Computed values

Q: What does r2SCAN (VASP) give for interstitial Ni at the coherent twin boundary on (111) in Ge (Fd-3m) (charge 0) (remark: not checked against measurements)?
A: The segregation energy (on the lowest site in the fault, negative if bound) is -0.166 eV.

Task: estimate the PBEsol on r2SCAN geometries result for Ti-site Al at a (001) planar stacking fault (SF) in TiSi₂ (Fddd, no. 70) (with a shift of 1/4[110], axes b < a < c) (remark: not checked against measurements).
Answer: segregation energy (on the site nearest the fault plane, negative if bound) -0.191 eV